Simulation summary

| Formula | Space group | Theory | Result |
|---|---|---|---|
| Ca3 Pb1 Te4 | Cmmm | r2SCAN shifted to the HSE06 gap with spin–orbit coupling | computed absorption onset relative to the band gap 0.06 eV; lowest photon energy with direct absorption coefficient α_dir ≥ 10 μm⁻¹ 2.58 eV; direct absorption coefficient at 589 nm 0.00 per μm; ideal solar cell efficiency for a 0.5 μm thick absorber with direct absorption only 14.6 % |
| Al4 Au2 Ba1 | Pnma | r2SCAN meta-GGA | plasma frequency 3.47 eV; RMS Fermi velocity 5.61 ×10⁵ m/s; λ × ρ0 25.5 ×10⁻¹⁶ Ω m²; smallest intraband plasma frequency 2.13 eV; maximum Drude plasma frequency 5.16 eV; ρ0λ along the best axis 12.1 ×10⁻¹⁶ Ω m² |
| C13H14N6O2 | P-1 | r2SCAN+rVV10 | volume per atom 9.1 Å^3/atom |
| Co7 Fe1 | Fm-3m | r2SCAN meta-GGA | Fe magnetic moment 2.93 μB |
| I2 O1 Rb6 S1 | Fm-3m | HSE06 hybrid DFT | computed direct gap Eg^dir 1.96 eV; computed band gap with SOC 1.95 eV; computed smallest same-k valence-to-conduction gap with SOC 1.95 eV |
| SrPtZn | P4/nmm | r2SCAN meta-GGA | volume per atom 22.8 Å^3/atom |
| La3 N1 Zn1 | Pm-3m | r2SCAN+rVV10 | unscreened intraband plasma energy 4.36 eV; energy of the lowest-lying plasmon 11.39 eV; plasmonic figure of merit −ε′/ε″ at 633 nm 0.43; absorptance averaged over the solar spectrum in the opaque limit 42 %; luminous transmittance of a 10 nm thick film 29 %; ⟨ε2^inter⟩ (800–2500 nm) 17 |
| Rh3 Sn1 Zn2 | P-3m1 | r2SCAN meta-GGA | bulk elastic modulus 191 GPa |
| B2 Pd1 Rh3 | C2/m | r2SCAN meta-GGA | Im ε_inter at ħω = 0.5 eV 97; Im ε_inter at ħω = 0.75 eV 51; Im ε_inter at ħω = 1 eV 44; Im ε_inter at ħω = 1.25 eV 37; Im ε_inter at ħω = 1.5 eV 29; Im ε_inter at ħω = 2 eV 18 |
| Au1 Lu1 S2 | P6_3/mmc | r2SCAN+rVV10 | volume per atom 24.6 Å^3/atom |
| Al8 Mn5 | I-43m | r2SCAN meta-GGA | computed bandgap energy 0.00 eV |
| Ac1 As1 O3 | P2_1/m | r2SCAN shifted to the HSE06 gap | n(589 nm) at 10° from c 2.03; RI at 589 nm (along b) 2.08; principal refractive index at 589 nm (26° from a) 2.09 |